Within r²SCAN, Sn3Ge3S3TeSe2 in Cm, #8 is found to have a hole conductivity effective mass (directional harmonic mean) of 0.323 m_e, a highest Γ-point phonon frequency of the simulation cell of 230.9 cm⁻¹ and an energy of mixing ΔE_mix (reference states: SnGeSTe and SnGeSSe, both in space group R3m) of 0.836 meV per atom.
Within r²SCAN, Zn4CdS5 in I-4m2, #119 is found to have a hole conductivity effective mass (directional harmonic mean) of 0.423 m_e.
Within GGA-PBEsol, LaYV2O8 in I-4 is found to have a hole conductivity effective mass (directional harmonic mean) of 2.161 m_e, a VRH shear modulus G of 53.62 GPa, a VRH-averaged elastic modulus E of 143.1 GPa, a highest Γ-point phonon frequency of the simulation cell of 833.0 cm⁻¹, an energy of mixing ΔE_mix (reference states: YVO4 and LaVO4, both in space group I41/a) of 11.20 meV per atom and a ν (Hill average) of 0.334.
Rb2TlI3 in Immm, #71 was studied in DFT-LDA (remark: doubtful), where its hole conductivity effective mass (directional harmonic mean) equals 0.843 m_e.
BeMg2ZnSeTe3 in Amm2, #38 was studied in GGA-PBEsol, where its hole conductivity effective mass (directional harmonic mean) equals 0.334 m_e, its VRH shear modulus G equals 18.71 GPa, its VRH-averaged elastic modulus E equals 49.56 GPa, its ν (Hill average) equals 0.325 and its polycrystalline longitudinal elastic wave velocity vl equals 4.027 km/s.
Within GGA-PBEsol, Mg2CdZnTe4 in P3m1, #156 is found to have a hole conductivity effective mass (directional harmonic mean) of 0.301 m_e, a VRH shear modulus G of 13.42 GPa, a VRH-averaged elastic modulus E of 36.19 GPa, a single-crystal elastic constant C11 of 58.34 GPa and a single-crystal elastic constant C12 of 31.64 GPa.
Ga3BP4 in R3m, #160 was studied in DFT-LDA, where its hole conductivity effective mass (directional harmonic mean) equals 0.230 m_e.
Within DFT-LDA, SrAl2SnO6 in R-3, #148 is found to have a hole conductivity effective mass (directional harmonic mean) of 1.984 m_e.
Within r²SCAN, RbLiTeO4 in I-4, #82 (remark: doubtful) is found to have a hole conductivity effective mass (directional harmonic mean) of 4.160 m_e.
Within DFT-LDA, Sc4S4TeSe in Imm2, #44 is found to have a hole conductivity effective mass (directional harmonic mean) of 2.316 m_e.
BeInAlSeS3 in P1, #1 was studied in HSE (remark: doubtful), where its hole conductivity effective mass (directional harmonic mean) equals 0.683 m_e.
MgLu2SiO6 in R-3, #148 was studied in SCAN+rVV10 (remark: doubtful), where its hole conductivity effective mass (directional harmonic mean) equals 2.175 m_e.
Within r2SCAN+D3(BJ)-ATM, KAuSe2O8 in P-1, #2 (remark: doubtful) is found to have a hole conductivity effective mass (directional harmonic mean) of 4.403 m_e.
Li3NbO4 in Imm2 was studied in r²SCAN (remark: doubtful), where its hole conductivity effective mass (directional harmonic mean) equals 3.213 m_e.
Within GGA-PBEsol, NaAg2BiBr6 in R3 (remark: doubtful) is found to have a hole conductivity effective mass (directional harmonic mean) of 0.979 m_e.
CsRb3Na2P2 in P3m1, #156 was studied in r²SCAN (remark: doubtful), where its hole conductivity effective mass (directional harmonic mean) equals 1.232 m_e.
LiHfNO in P-6m2 was studied in r²SCAN, where its hole conductivity effective mass (directional harmonic mean) equals 1.212 m_e.
Ba2Nb2O7 in C2/m, #12 was studied in vdW-DF-cx, where its hole conductivity effective mass (directional harmonic mean) equals 2.563 m_e.
Co2WSi3 in P-4m2, #115 was studied in r²SCAN (remark: doubtful: the gap is so narrow that the bands may be inverted), where its hole conductivity effective mass (directional harmonic mean) equals 0.404 m_e.
Pb2LaTaO6 in R-3, #148 was studied in r²SCAN (remark: doubtful), where its hole conductivity effective mass (directional harmonic mean) equals 0.882 m_e.
Within DFT-LDA, MgZn3Te2SSe in Amm2 is found to have a hole conductivity effective mass (directional harmonic mean) of 0.229 m_e.
Pb2CdSnTe4 in R3m, #160 was studied in r²SCAN, where its hole conductivity effective mass (directional harmonic mean) equals 0.243 m_e.
NaGeAs in P63mc, #186 was studied in revTPSS, where its hole conductivity effective mass (directional harmonic mean) equals 0.393 m_e.
Within GGA-PBEsol, CsRb3C4N4 in Fmm2, #42 (remark: doubtful) is found to have a hole conductivity effective mass (directional harmonic mean) of 2.478 m_e.